DFT results

1. lithium strontium ruthenium oxide LiSr3Ru2O9 (P-3), substitutional W on the Sr site (site 1 of 2), 1 out of 9: PET-MAD-S 1.6 (machine-learned potential) (remark: doubtful: the cell's symmetry or starting geometry may have kept it from a lower structure) substitution energy 5.3 eV
2. PtNi3Si4 (P21/m), (010) surface, 3.4 Å film: hybrid DFT (HSE06) density of states within about 0.2 eV of the Fermi level 0.255 states/eV per atom